Formula; Space group; Theory; Formation energy [eV/atom]; experiment
zinc-blende InSb; F-43m; r2SCAN+rVV10; -0.20; formation enthalpy -30.5 kJ/mol, or -0.158 eV/atom (cubic, 298 K)